Computed values

ωB97M-V//ωB97X-D3(BJ) run on the gas-phase dissociative electron attachment e⁻ + RhCp(PMe3) → Rh(PMe3)⁻ + Cp (remark: not checked against measurements; a ground state's spin is unsure) finished: Eth (thermochemical, 0 K) = 2.92 eV
ωB97M-V/SMD//B3LYP-D4 run on Si-Si scission by H2O(l) (Si model cluster: Si(OH)3-SiH3), associative pathway in pure water, 3 extra explicit H2O (remark: this method missed its lab check) finished: ΔGPC relative to isolated reactants (T = 25 °C) = -102.5 kJ mol⁻¹